Calculated properties

formula  symmetry  functional  lattice constant a [Å]  lattice constant b [Å]  lattice constant c [Å]  density [g/cm³]  mean distance to the nearest neighbour [Å]
Ge2ZrSiO6  Pmm2  DFT-PBEsol  3.808  7.161  4.453  4.931  1.858